Formula & Space group & System & Functional & Remark & Grain-interior phonon thermal conductivity parallel to a at 100 nm grain size [W/m-K] & Phonon thermal conductivity in the b direction inside one 100 nm grain [W/m-K] & c-axis lattice thermal conductivity of a single 100 nm grain [W/m-K] \\
\hline
CdV2P4O14 & P-1 & at a temperature of 300 K & r2SCAN+U & - & 2.1 & 2.1 & 1.7 \\
chromium(III) selenide & P-31c & at a temperature of 300 K & DFT-r2SCAN & metallic, and in good metals electrons carry most of the heat; the lattice part leaves out scattering by electrons, so may be too high & 4.9 & 4.9 & 2.6 \\
VMoO5 & Cm & at 300 K & r2SCAN+U & - & 3.4 & 9.2 & 3.6 \\
barium aluminum tin sulfide BaAl2SnS6 & C2/c & at a temperature of 300 K & r2SCAN+rVV10 & - & 1.1 & 1.1 & 1.7 \\
BiAsSe & Pnma & at a temperature of 300 K & r2SCAN+rVV10 & - & 1.2 & 3.6 & 0.73 \\
Rb3BS3 & P21/c & at 300 K & r2SCAN+rVV10 & - & 0.35 & 0.56 & 0.44 \\
barium yttrium platinum oxide BaY2PtO5 & P4/mbm & at a temperature of 300 K & DFT-r2SCAN & - & 2.5 & 2.5 & 3.2 \\
cesium lutetium sulfide CsLuS2 & R-3m & at a temperature of 300 K & r2SCAN+rVV10 & - & 3.6 & 3.6 & 1.9 \\